Computed values

We ran r²SCAN+rVV10 on cubic Cs2AgIrF6 [Fm-3m, #225] and found that its density ρ is 6.57 g/cm³, its energy above the convex hull of competing phases is 36 meV per atom and its cohesion energy is 3.96 eV per atom.

When tetragonal BaSmNi2O5 [P4/mmm, #123] is calculated with r2SCAN, the density ρ is 7.13 g/cm³, the energy above the convex hull of competing phases is 5 meV per atom and the DOS at the Fermi level is 0.11 per eV per atom.

We ran DD-r²SCANH on monoclinic Si15N19 [C2/m, #12] and found that its computed band gap is 4.3 eV.

We ran optB86b-vdW on rhombohedral PbAuTe3 [R3m, #160] (spin-restricted) and found that its formation energy from the elements is -0.1 eV per atom.

When orthorhombic PtBeSi [Pnma, #62] is calculated with r2SCAN, the total magnetic moment per atom is 0.0 μB per atom.

We ran r²SCAN, of the electrons alone, at long wavelengths on tetragonal Rb2Tl2I5Br3 [P4mm, #99] and found that its optical birefringence is 0.898.

Experiment gives YH2 (Fm-3m) a density of 4.41 g/cm³. We ran r²SCAN+rVV10 on delta-YH2 [Fm-3m, #225] and found that its density ρ is 4.32 g/cm³, its energy above the convex hull of competing phases is -26 meV per atom, its cohesion energy is 3.83 eV per atom and its DOS at the Fermi level is 0.21 per eV per atom.

We ran r2SCAN on monoclinic Ca5Si2N6 [C2/m, #12] and found that its density ρ is 3.06 g/cm³, its energy above the convex hull of competing phases is 18 meV per atom and its cohesion energy is 5.06 eV per atom.